Computed values

WS2 (P31m), (2-1-13) surface
functional: r²SCAN+rVV10
surface energy: 0.52 J/m2

orthorhombic BiAlTe (001) surface (Pnma, No. 62)
functional: r²SCAN+rVV10
surface energy: 0.46 J/m2

tetragonal Zn2GeSiSb4 (112) surface (I-4, No. 82)
functional: r2SCAN
surface energy: 0.61 J/m2

KTeO3 (Fm-3m), (311) surface
functional: r2SCAN
remark: may be polar
surface energy: 0.45 J/m2